Computed values

Within LAK + Boltzmann transport with a constant mean free path, Pd5As (space group C2/m) (r2SCAN structure, axes a < b < c) (remark: the same calculation in r2SCAN missed its lab check) is found to have a Hall carrier concentration nH at 295 K (from the magnitude of the mean RH) of 9.65 ×10²² cm⁻³ and a μH(295 K) per nm of mean free path of 0.413 cm2/V·s.

Within r2SCAN + Boltzmann transport with a constant mean free path, HfCuGe2 (space group P4/nmm, #129) (at the r2SCAN equilibrium geometry) (remark: this method missed its lab check) is found to have a Hall carrier concentration nH at 295 K (from the magnitude of the mean RH) of 1.40 ×10²² cm⁻³ and a μH(295 K) per nm of mean free path of 3.25 cm2/V·s.